Computed values

Formula	Case	Functional	Remark	Initial-state ΔBE(O 1s) vs. the O mean in the defect-free film [eV]	O 1s binding energy shift without final-state effects, relative to the same atom in the absence of the defect [eV]
amorphous InGaZnO4 (cooled at 270 K/ps)	O atom (bonded to 1 In, 1 Ga and 1 Zn; 2.58 Å from the defect) at interstitial H (charge -1; as a hydroxyl; nearest metals Ga at 2.2 Å, Ga at 2.3 Å, Ga at 2.6 Å, Zn at 2.7 Å and Ga at 2.8 Å)	r²SCAN	not checked against measurements; a learned potential made the glass; metals trap two of the electrons, and in HSE06 such forms are almost never as stable as charge +1; includes a lasting rearrangement of the glass; without the cell's charged background, about 0.2 eV higher per unit of positive charge; with the core hole its sign may differ	-0.08	0.32